{"compound": "CH3CH2I* → C2H5* + I* on Ru(0001) with 3.1 Me-amd per nm²", "system": "1.59 nm² cell, Me-amd: N,N'-dimethylacetamidinate", "method": "harmonic transition-state theory on rev-vdW-DF2", "remark": "this method missed its lab check on clean surfaces' barriers; any barrier to entering the layer is left out", "decadic logarithm of the reactive sticking coefficient at 300 °C in the absence of blocking by the layer": -1.0}
{"compound": "reaction Ir(C2H4)2(Cp)* → Ir(C2H4)2* + (Cp)* on Ir(211) precovered with 7.7 NH per nm²", "system": "1.82 nm² cell", "method": "harmonic transition-state theory on RPBE//rev-vdW-DF2", "remark": "may be too fast, as any rise to the separated fragments isn't counted", "decadic logarithm of the reactive sticking coefficient at 300 °C in the absence of blocking by the layer": -32.1}
{"compound": "bond-breaking step MoCl5* → MoCl4* + Cl* on hydrogen-precovered molybdenum (321), 10.8 H nm⁻²", "system": "1.11 nm² cell", "method": "harmonic transition-state theory on RPBE//rev-vdW-DF2", "remark": "the saddle has no imaginary mode on a rigid slab; the layer rearranges into a higher form than its reference, and a lower one may exist; any barrier to entering the layer is left out; may be too fast, as any rise to the separated fragments isn't counted; further bonds break past the saddle", "decadic logarithm of the reactive sticking coefficient at 300 °C in the absence of blocking by the layer": 0.0}
{"compound": "surface reaction RhH(PF3)4_ads → Rh(PF3)4_ads + H_ads on Rh(111) with 5.7 × 10¹⁴ cm⁻² of preadsorbed CO", "system": "1.57 nm² cell", "method": "harmonic transition-state theory on optB88-vdW//rev-vdW-DF2", "remark": "the same calculation in rev-vdW-DF2 missed its lab check on clean surfaces' barriers; any barrier to entering the layer is left out; may be too fast, as any rise to the separated fragments isn't counted", "decadic logarithm of the reactive sticking coefficient at 300 °C in the absence of blocking by the layer": 0.0}